DFT results

r²SCAN+D3(BJ) run on HfO8SrV2 in P-3m1, #164 finished: lowest optical phonon at the zone centre (negative if imaginary) = -50.18 cm⁻¹, mean electronic relative permittivity = 3.699, long-wavelength refractive index (mean over directions) = 1.923, birefringence (extraordinary less ordinary index) = -0.080
DFT-PBEsol run on HfInSn in Cmcm, #63 finished: bulk modulus = 96 GPa
PBEsol+DMFT run on Cu3Au-type MnNi3 finished: largest lasting moment of a d shell in the paramagnet = 3.442 μB, largest instantaneous moment of a d shell = 3.622 μB
vdW-DF-cx run on ordered SrMo0.5W0.5O3 in P-1, #2 (remark: doubtful: it includes the strain energy of another functional's geometry) finished: formation energy = -2.59 eV per atom
DFT-r2SCAN run on zinc-blende indium antimonide in F-43m, #216 finished: calculated band gap = 0.00 eV; vs expt.: band gap = 0.18 eV (cubic, 300 K)
r²SCAN+rVV10 run on F6MnPb in R-3m, #166 finished: largest spin moment on one atom = 2.560 μB
DFT (LDA) run on Hf3NZr in Pm-3m, #221 finished: bulk modulus = 167 GPa
HSE06+D3(BJ) run on ordered Ge0.4Sn0.6S1.4Se0.6 in P3m1, #156 finished: formation energy = -0.45 eV per atom